Cd displaced from its lattice site in GaSb at −1% strain by VASP (LDA) => displacement threshold 6.38 eV, min. incident e⁻ energy for displacement 260 keV, barrier to recombination 0.257 eV, relaxation volume of the pair -16.3 Å3
GdNi4Au (#216) by r²SCAN => E_form -0.32 eV atom⁻¹